DFT results

According to Stillinger-Weber (force field), Cd2 Hg2 S3 Se3 Zn2 (P1, #1) (P1 chemical order, 50% hetero-pairs) has a volume of 24.6 A^3/atom. At the r2SCAN meta-GGA level, Hg2 Mg3 Pd4 (P-3m1, #164) shows a lattice parameter a of 4.553 Å, a c lattice constant of 8.467 Å, a calculated density of 9.829 g cm⁻³ and an average nearest-neighbor distance ⟨dNN⟩ of 2.727 Å.